amorphous In-Zn mixed oxide with a molar In-to-Zn ratio of 1:3, Zn atom (bonded to 4 O; 3.17 Å from the defect) at an O vacancy (charge +2; the missing O was bonded to 1 In and 3 Zn; nearest metals In at 2.1 Å, Zn at 2.3 Å, Zn at 2.7 Å, Zn at 3.1 Å and Zn at 3.2 Å) by r2SCAN (remark: not checked against measurements; a learned potential made the glass; without the cell's charged background, about 0.2 eV higher per unit of positive charge; with the core hole its sign may differ) -> initial-state contribution to the Zn 1s binding energy shift from the average over Zn atoms in the defect-free film 0.67 eV, ΔEB(Zn 1s, initial state) with respect to the same site in the defect-free cell 0.39 eV
a-In–Ga–Zn–O with cation ratio In:Ga:Zn = 1:1:4, Zn atom (bonded to 4 O; 2.36 Å from the defect) at an O vacancy holding two H (charge +2; as one H on metal and a hydroxyl; the missing O was bonded to 2 Ga and 1 Zn; nearest metals Ga at 1.8 Å, Zn at 1.9 Å, Ga at 2.0 Å, Ga at 3.2 Å and Ga at 3.4 Å) by r2SCAN (remark: not checked against measurements; a learned potential made the glass; without the cell's charged background, about 0.2 eV higher per unit of positive charge; with the core hole its sign may differ) -> initial-state contribution to the Zn 1s binding energy shift from the average over Zn atoms in the defect-free film 0.27 eV, ΔEB(Zn 1s, initial state) with respect to the same site in the defect-free cell 0.48 eV
non-crystalline InGaZnO₄, Zn atom (neighbours O at 2.07, 2.08, 2.11, 2.16 and 2.16 Å; nearest metal Zn at 2.71 Å; 3.2 Å from the defect) at interstitial H (charge +1; as a hydroxyl; nearest metals Zn at 2.4 Å, In at 2.7 Å, In at 2.9 Å, Zn at 2.9 Å and In at 2.9 Å) by r2SCAN (remark: not checked against measurements; a learned potential made the glass; includes a lasting rearrangement of the glass; without the cell's charged background, about 0.2 eV higher per unit of positive charge; with the core hole its sign may differ) -> initial-state contribution to the Zn 1s binding energy shift from the average over Zn atoms in the defect-free film 0.12 eV, ΔEB(Zn 1s, initial state) with respect to the same site in the defect-free cell -0.78 eV
a-In–Ga–Zn–O with cation ratio In:Ga:Zn = 1:2:1, Zn atom (bonded to 5 O; 3.20 Å from the defect) at an O vacancy holding one H (charge -1; as H on metal; the missing O was bonded to 1 In, 2 Ga and 1 Zn; nearest metals Ga at 1.6 Å, In at 1.8 Å, Ga at 2.1 Å, Zn at 2.6 Å and Zn at 3.6 Å) by r2SCAN (remark: not checked against measurements; a learned potential made the glass; metals trap two of the electrons, and in HSE06 such forms are almost never as stable as charge +1; without the cell's charged background, about 0.2 eV higher per unit of positive charge; with the core hole its sign may differ) -> initial-state contribution to the Zn 1s binding energy shift from the average over Zn atoms in the defect-free film -0.37 eV, ΔEB(Zn 1s, initial state) with respect to the same site in the defect-free cell -0.24 eV